DFT results

compound & case & method & result \\
\hline
second transition state in the aqueous cleavage of the Ti-O bond of Ti(OH)3-OTi(OH)3 (a cluster model of TiO2) by H2O2 (keeping its O-O bond) & 3 further explicit waters, etchant at 1 mol/L, a path on which the metal first binds the new group; at this point: 2 H transfers & B3LYP-D4/C-PCM & Ti-O bond distance (bond to the leaving group) 1.857 angstrom; absolute value of the imaginary frequency 397 cm-1 \\
first transition state for Ti–O bond cleavage in TiF$_{3}$-OTi(OH)$_{3}$ (TiO$_{2}$ cluster model) by HF in water & 3 further explicit waters, etchant at 1 mol/L, a path on which the metal first binds the new group; at this point: Ti-F forms and 2 H transfers & B3LYP-D4/C-PCM & Ti-O bond distance (bond to the leaving group) 1.795 angstrom; absolute value of the imaginary frequency 67 cm-1; r(Ti–F, forming) 2.835 angstrom; entering group–reaction centre–leaving group angle 74 degrees \\